Calculations on triclinic Ir4PdB4 (P-1) with DFT (r2SCAN) yield an Ir 5d PDOS per atom integrated over occupied states of 7.8, a centroid of the occupied Ir 5d PDOS (E_F = 0) of -4.05 eV, a Pd 4d PDOS per atom integrated over occupied states of 9.2, a centroid of the occupied Pd 4d PDOS (E_F = 0) of -2.60 eV, a B 2p PDOS per atom integrated over occupied states of 2.4 and a centroid of the occupied B 2p PDOS (E_F = 0) of -5.31 eV. Calculations on monoclinic GeSiON2 (Cm) with DFT (r2SCAN) yield a Ge 4s PDOS per atom integrated over occupied states of 0.7, a centroid of the occupied Ge 4s PDOS (E_VBM = 0) of -9.40 eV, a Ge 4p PDOS per atom integrated over occupied states of 1.1, a centroid of the occupied Ge 4p PDOS (E_VBM = 0) of -4.50 eV, a Si 3p PDOS per atom integrated over occupied states of 1.0 and a centroid of the occupied Si 3p PDOS (E_VBM = 0) of -4.96 eV. With DFT (r2SCAN), we obtain for Ti13Ir8Al9 (R3m) a Ti 3d PDOS per atom integrated over occupied states of 2.9, a centroid of the occupied Ti 3d PDOS (E_F = 0) of -2.17 eV, an Ir 5d PDOS per atom integrated over occupied states of 8.0, a centroid of the occupied Ir 5d PDOS (E_F = 0) of -3.80 eV, an Al 3p PDOS per atom integrated over occupied states of 2.5 and a centroid of the occupied Al 3p PDOS (E_F = 0) of -3.53 eV. Calculations on tetragonal Sc2IrAl (P4/mmm) with DFT (r2SCAN) yield a Sc 3d PDOS per atom integrated over occupied states of 1.9, a centroid of the occupied Sc 3d PDOS (E_F = 0) of -2.52 eV, an Ir 5d PDOS per atom integrated over occupied states of 8.1, a centroid of the occupied Ir 5d PDOS (E_F = 0) of -3.14 eV, an Al 3p PDOS per atom integrated over occupied states of 2.5 and a centroid of the occupied Al 3p PDOS (E_F = 0) of -2.64 eV. With DFT (r2SCAN), we obtain for Mn3Pt (P-4m2) a Mn 3d PDOS per atom integrated over occupied states of 5.5, a centroid of the occupied Mn 3d PDOS (E_F = 0) of -3.42 eV, a Pt 5d PDOS per atom integrated over occupied states of 9.1 and a centroid of the occupied Pt 5d PDOS (E_F = 0) of -3.97 eV. Calculations on tetragonal silicon ditelluride (I-42d) with r2SCAN+rVV10 yield a Si 3p PDOS per atom integrated over occupied states of 2.5, a Te 5s PDOS per atom integrated over occupied states of 1.8, a centroid of the occupied Te 5s PDOS (E_VBM = 0) of -10.81 eV, a Te 5p PDOS per atom integrated over occupied states of 4.2 and a centroid of the occupied Te 5p PDOS (E_VBM = 0) of -2.36 eV. Calculations on orthorhombic Zr2Zn3Sn (Fmmm) with DFT (r2SCAN) yield a Zr 4d PDOS per atom integrated over occupied states of 3.6, a centroid of the occupied Zr 4d PDOS (E_F = 0) of -1.99 eV, a Zn 3d PDOS per atom integrated over occupied states of 9.9, a centroid of the occupied Zn 3d PDOS (E_F = 0) of -7.60 eV, a Sn 5s PDOS per atom integrated over occupied states of 1.4 and a centroid of the occupied Sn 5s PDOS (E_F = 0) of -8.50 eV. Calculations on tetragonal Sr2NiPd3Sn4 (P-4m2) with DFT (r2SCAN) yield a Ni 3d PDOS per atom integrated over occupied states of 9.0, a centroid of the occupied Ni 3d PDOS (E_F = 0) of -1.52 eV, a Pd 4d PDOS per atom integrated over occupied states of 9.4, a centroid of the occupied Pd 4d PDOS (E_F = 0) of -3.34 eV, a Sn 5s PDOS per atom integrated over occupied states of 1.5 and a centroid of the occupied Sn 5s PDOS (E_F = 0) of -7.52 eV. Calculations on rhombohedral InHfS2 (R-3m) with DFT (r2SCAN) yield an In 5s PDOS per atom integrated over occupied states of 1.5, a centroid of the occupied In 5s PDOS (E_F = 0) of -4.36 eV, an In 5p PDOS per atom integrated over occupied states of 1.4, a centroid of the occupied In 5p PDOS (E_F = 0) of -3.11 eV, a Hf 5d PDOS per atom integrated over occupied states of 2.8 and a S 3p PDOS per atom integrated over occupied states of 4.6. With DFT (r2SCAN), we obtain for tetragonal Y2Al2Sn (P4/mbm) a Sn 5p PDOS per atom integrated over occupied states of 2.8 and a centroid of the occupied Sn 5p PDOS (E_F = 0) of -3.11 eV. With DFT (r2SCAN), we obtain for tetragonal La2Au4Zn3In (P-4m2) a La 5d PDOS per atom integrated over occupied states of 2.2, a centroid of the occupied La 5d PDOS (E_F = 0) of -2.40 eV, a La 4f PDOS per atom integrated over occupied states of 0.2, a centroid of the occupied La 4f PDOS (E_F = 0) of -1.78 eV, an Au 5d PDOS per atom integrated over occupied states of 9.7 and a centroid of the occupied Au 5d PDOS (E_F = 0) of -4.89 eV. With r2SCAN+rVV10, we obtain for Y5IrTe4 (I4/mmm) an Y 4d PDOS per atom integrated over occupied states of 2.1, a centroid of the occupied Y 4d PDOS (E_F = 0) of -3.01 eV, an Ir 5d PDOS per atom integrated over occupied states of 8.1, a centroid of the occupied Ir 5d PDOS (E_F = 0) of -2.71 eV, a Te 5s PDOS per atom integrated over occupied states of 1.6 and a centroid of the occupied Te 5s PDOS (E_F = 0) of -12.45 eV.